First-principles data

Ta2Nb4Se15 [#8] was studied in r2SCAN, where its heat of formation equals -0.61 eV/atom.
LaPtIn [P-62m] was studied in r2SCAN, where its heat of formation equals -1.11 eV/atom.
Nb6PtPd [#123] was studied in PBE, where its heat of formation equals -0.21 eV/atom.
TaOS [#65] was studied in PBEsol, where its heat of formation equals -1.75 eV/atom.